Computed values

Calculations on strontium tellurate (SrTeO4) in I41/a with r2SCAN meta-GGA yield an electron density-of-states effective mass of 0.49 m_0, an effective DOS N_c (T = 300 K) of 8.7e+18 per cm³, a spacing of the two lowest CBs of 1.82 eV, a m_h of 8.4 m_0, a hole DOS mass m_dh of 15 m_0 and a valence-band effective DOS at 300 K of 1.5e+21 per cm³. With r²SCAN+U+rVV10, we obtain for C4H6CoO6 in P21/c an EFG V_zz (Co) of 11.2 ×10²¹ V/m², an EFG asymmetry (Co) of 0.33, a magnitude of C_Q(Co) of 114 MHz and a highest nuclear quadrupole resonance frequency of cobalt of 24.1 MHz.